Task: estimate the PBEsol result for ThCr2Si2-type Pd$_{2}$BaAs$_{2}$ (I4/mmm starting geometry).
Answer: electronic DOS in a window of about ±0.2 eV centered on the Fermi energy 0.438 states/eV per atom and relative energy E$_{rel}$ (reference: P4/mmm structure) -3.14 meV per atom

Task: estimate the r2SCAN result for MgZn4O5 (P3m1) (+3% uniaxial strain along [1-100]).
Answer: hole conductivity effective mass (directional harmonic mean) 0.869 m0

Task: estimate the PBEsol result for rhombohedral AlGa$_{3}$PAs$_{3}$ (R3m) (biaxially strained by +1% in the (0001) plane).
Answer: length of lattice vector a 4.006 angstrom, cell length c 38.70 angstrom, ρ 4.555 g/cm^3, average distance from each atom to its closest neighbor 2.425 angstrom, d$_{min}$(Ga–first shell) 2.357 angstrom and longest Ga–neighbour distance in the first coordination sphere 2.456 angstrom

Task: estimate the HSE06@PBE result for tetragonal Sn$_{2}$CO$_{2}$ (I$\bar{4}$m2).
Answer: calculated electronic band gap 1.34 eV